Calculated properties

At the r2SCAN+rVV10 level, cobalt vanadium sulfide (CoV<sub>2</sub>S<sub>6</sub>) (C2/m) shows an average Co vibrational frequency ω<sub>av</sub> of 206 cm⁻¹, an average V vibrational frequency ω<sub>av</sub> of 271 cm⁻¹ and an average S vibrational frequency ω<sub>av</sub> of 271 cm⁻¹. At the DFT (r2SCAN) level, Cs<sub>2</sub>IrTe<sub>3</sub>O<sub>12</sub> (C2/m) shows an arithmetic mean of the phonon frequencies of 351 cm⁻¹, a T<sub>D</sub> derived from the average phonon frequency of 673 K, a width of the largest phonon bandgap of 31 cm⁻¹, a zero-point energy of 65.3 meV/atom and a heat capacity per unit mass at constant volume and 298 K of 0.332 J/(g K). According to DFT (r2SCAN), zinc iridium selenide (ZnIr<sub>2</sub>Se<sub>4</sub>) (Fd-3m) has an average Zn vibrational frequency ω<sub>av</sub> of 133 cm⁻¹, an average Ir vibrational frequency ω<sub>av</sub> of 153 cm⁻¹ and an average Se vibrational frequency ω<sub>av</sub> of 196 cm⁻¹. According to r2SCAN+rVV10, As<sub>2</sub>TeSe<sub>6</sub> (C2/m) has an average As vibrational frequency ω<sub>av</sub> of 135 cm⁻¹, an average Te vibrational frequency ω<sub>av</sub> of 114 cm⁻¹ and an average Se vibrational frequency ω<sub>av</sub> of 121 cm⁻¹.